Calculated properties

## Ta3V2CN4 (P3m1)
DFT (LDA) results
volume per atom: 9.8 Å^3/atom